{"compound": "elpasolite Rb2NaHoF6", "method": "r2SCAN", "B0 [GPa]": 42}
{"compound": "orthorhombic MoRhIr4", "space_group": "Cmmm", "method": "r2SCAN", "B0 [GPa]": 348}